Simulation summary

| formula | space group | method | result |
|---|---|---|---|
| AlPd2Y2 | C2/c, No. 15 | phonons alone in r²SCAN, at 300 K | electronic mean free path ℓ at T = 300 K calculated with r²SCAN 4.1 nm |
| ZnBa2P2 | Ibam, No. 72 | r²SCAN+rVV10 | D_calc 4.73 g/cm3; signed distance to the hull of all other phases (positive above) -46 meV/atom; E_coh per atom 3.76 eV per atom |